Computed values

- (201) symmetric tilt boundary about the [010] axis in β-phase Sn: DFT (r2SCAN) (remark: r2SCAN puts another bulk phase lower; a lower structure may exist; may depend on the cell's size; the boundary is a wide layer) distance of closest approach between Sn atoms 2.95 angstrom
- BBB* → B2* + B* on Mo(110): r²SCAN+rVV10//rev-vdW-DF2 (remark: the same calculation in rev-vdW-DF2 missed its lab check; a much lower path may exist) ETS − EIS, with the adsorbed reactant as initial state 1.27 eV
- amorphous SiO2 with 4.1×10¹⁴ OH/cm², (benzene)(1,3-cyclohexadiene)ruthenium adsorbed on a full inhibitor layer of bis(dimethylamino)dimethylsilane (bound by SiMe2(NMe2)2 + H* → SiC4H12N* + C2H7N; 2.1 per nm²), less one molecule per cell,, simulation cell cross-section 1.45 nm²: r²SCAN+rVV10 (remark: one patch of a glass that a learned potential made; the reference layer relaxed to a lower form; the slab has a lower form) shortest H–O distance between the molecule and the surface (H in the molecule, O in the surface) 2.38 angstrom, vertical distance of the precursor's Ru above the undisturbed layer's highest heavy atom 0.0 angstrom, net charge of the adsorbed molecule by Bader charge analysis 0.01 e
- CH3CCH2 adsorbed on Si-terminated t-WSi2(112): rev-vdW-DF2 (remark: this method missed its lab check) formation energy referenced to gas-phase CH4 and H2 2.12 eV
- adsorbate-free Si(100) with buckled Si-Si dimers in a p(2×2) arrangement, C atom (in C2F3O2; bonded to 3 F and C) of reacted CF3COOH (split into C2F3O2 (on Si) and H (on Si)), adsorbed at a surface density of 0.85 × 10¹⁴ per cm²: r²SCAN on r²SCAN+rVV10 geometries (remark: other products may be lower) ground-state QTAIM charge of C 1.86 e
- polar orthorhombic (Pca21) HfO2, (101) film at -3% biaxial strain, uniform polarization reversal through the tetragonal structure: r²SCAN+rVV10 (remark: not checked against measurements; the tetragonal structure is no minimum here, so the path may pass by others) polarisation switching barrier 76.4 meV per formula unit, half of the polarisation reversal 2P_s along the c-axis 59.7 μC/cm2, out-of-plane spontaneous polarization 44.3 μC/cm2
- amorphous In-Ga-Zn oxide (In:Ga:Zn = 1:3:2), Ga atom (bonded to 4 O at 1.85 to 1.88 Å), defect-free, quenched sample 5: r²SCAN with semicore states (remark: such values missed their lab check; a learned potential made the glass; the sign means little, as η is near 1) ⁷¹Ga C_Q 12.6 MHz
- OH-covered amorphous Al2O3 (7.2 nm⁻²), etch step *Al + *OH + HF(g) + NH3(g) → *Al-F + H2O(g) + NH3(g) (HF turning OH into H2O, with NH3 as the proton's relay), 1.11 nm^2 surface supercell: transition-state theory on HSE06-D3(BJ)//r²SCAN+rVV10 (remark: not checked against measurements; a barrierless path may exist; one patch of a glass that a learned potential made; the products lie above the transition state; the surface is metastable, as it has a lower form) log10 k (k in s⁻¹) at 25 °C, starting from the adsorbed state 6.9, log10 k (k in s⁻¹) at 250 °C, starting from the adsorbed state 9.3, log10 k (k in s⁻¹) at 600 °C, starting from the adsorbed state 10.6
- gas-phase dissociation Sn(nBu)Cl2⁻ → Sn(nBu)Cl + Cl⁻: ωB97M-V//ωB97X-D3(BJ) (remark: not checked against measurements) reaction energy for dissociation at 0 K 2.07 eV
- gas-phase dissociative ionization e⁻ + MoO2Cl(OtBu) → MoOCl(OtBu) + O⁺ + 2 e⁻: B2GP-PLYP-D3(BJ)//ωB97X-D3(BJ) (remark: not checked against measurements) reaction threshold energy from thermochemistry at 0 K 20.32 eV
- indium monophosphide, Si substituting for In (Si_In), charge state +1, free-carrier scattering neglected: r²SCAN + T-matrix and Boltzmann transport (remark: this method missed its lab check on dopants that give free carriers; the defect's scattering is probably a little low) critical defect density nc for a 10% loss of lattice thermal conductivity (LTC) at room temperature 6e+18 cm^-3, critical defect density nc for a 50% loss of lattice thermal conductivity (LTC) at room temperature 8.6e+19 cm^-3
- BN (F-43m), F on N's site, charge +2: PBEsol (partly with r²SCAN force constants) + T-matrix (remark: not checked against measurements; the defect's scattering is probably a little low; a weak resonance can come from the cell's size) phonon frequency at the scattering resonance 6.9 THz
- rutile tin(IV) oxide (P4_2/mnm), Ru at an interstitial site (Ru_i): DD-RSH-CAM (remark: this charge state isn't settled) nearest-neighbour Ru–O distance, charge state +6 1.87 angstrom, nearest-neighbour Ru–O distance, charge state +4 1.93 angstrom, nearest-neighbour Ru–O distance, charge state +3 1.95 angstrom, nearest-neighbour Ru–O distance, charge state +2 2.03 angstrom
- aqueous cleavage of the Si-O bond of C8H24O4Si4 (SMILES C[Si]1(C)O[Si](C)(C)O[Si:1](C)(C)[O:2][Si](C)(C)O1, between its mapped atoms) by acid hydrolysis with H3O⁺, 1 M etchant, 3 more waters treated explicitly, direct channel with no intermediate adduct, distinct from the lowest-lying path found: PBE0-D3(BJ)/SMD//B3LYP-D4 (remark: this method missed its lab check; probably too high, as the hydronium must stay beside the bond) effective activation Gibbs energy at 25 °C (maximum rise above the lowest preceding minimum, reactants included) 104.3 kJ/mol
- Hf0.5Zr0.5O2:(Y,Ta) in the polar Pca2₁ phase, on 3.12% and 3.12% of cation sites respectively, zero stress, single Hf15Zr15YTaO64 SQS, single domain, axis 1 ∥ long axis, axis 3 ∥ P (fluorite reference): DFT (PBEsol) (remark: not checked against measurements) piezoelectric strain coefficient d33 -2.3 pm/V, piezoelectric strain coefficient d31 -2.8 pm/V, piezoelectric strain coefficient d32 -2.3 pm/V, piezoelectric strain coefficient d15 -2.9 pm/V, piezoelectric strain coefficient d24 8.6 pm/V, film piezoelectric modulus d33,f under substrate clamping, along c -3.95 pm/V
- gas-phase dissociative electron attachment e⁻ + GaMe2(OiPr) → GaMe2⁻ + OiPr: r²SCAN-D4//ωB97X-D3(BJ) (remark: not checked against measurements) reaction threshold energy from thermochemistry at 0 K 3.05 eV